{"compound": "ZrSrBaO4", "space_group": "Pnma, No. 62", "method": "HSE06", "total magnetic moment per atom [μB/atom]": 0.00}
{"compound": "BeGeSi5N8", "space_group": "Pm, No. 6", "method": "r2SCAN", "theoretical VBM–CBM gap [eV]": 2.19}
{"compound": "Cu5Be10Co3Ga2O10", "space_group": "P3m1", "method": "r2SCAN", "remark": "the magnetic order is undecided", "largest site-resolved magnetic moment [μ_B]": 2.03, "saturation magnetization [T]": 0.24, "absolute spin polarisation at the Fermi level [%]": 60, "FM stabilisation energy against the most favourable competing order [meV per magnetic atom]": 0.0}
{"compound": "Y2PtN2", "space_group": "I4/mmm", "method": "HSE06", "theoretical VBM–CBM gap [eV]": 0.00}
{"compound": "Zn8Au24Th4Ba11Cs", "space_group": "P6mm, No. 183", "method": "r2SCAN", "total magnetic moment per atom [μB/atom]": 0.00}
{"compound": "La7Gd9Si8O40", "space_group": "P1", "method": "r2SCAN+U ΔSCF", "Stokes shift of the Ce³⁺ emission [eV]": 0.64}
{"compound": "Ni7Pd2B8", "space_group": "C2/m", "method": "r2SCAN", "crystal density [g/cc]": 7.92, "energy of cohesion [eV per atom]": 5.52, "Fermi-level density of states [per eV per atom]": 0.292}
{"compound": "Al16Ni31Hf16Sc", "space_group": "I-43m, No. 217", "method": "a learned potential, on a structure that the potential relaxed and DFT didn't", "MLIP-relaxed volume (no DFT relaxation) [Å^3/atom]": 14.06, "MLIP formation energy (MLIP-relaxed structure, no DFT relaxation) [eV per atom]": -0.599, "ΔE_MLIP vs. competing phases (MLIP-relaxed, not DFT-relaxed) [meV/atom]": 49}
{"compound": "(10-11)-oriented zirconium thallium carbide MAX phase surface", "method": "r2SCAN", "γ_surf [J m⁻²]": 1.83}
{"compound": "Ru7IrB16", "space_group": "Imm2", "method": "r2SCAN", "bulk modulus B0 [GPa]": 297}
{"compound": "TiTh2C2Se2", "space_group": "I4/mmm, No. 139", "method": "r2SCAN", "ΔEf [eV per atom]": -1.29}
{"compound": "Mo2RhScO8", "space_group": "Immm, No. 71", "method": "r2SCAN+U", "bulk modulus B0 [GPa]": 233}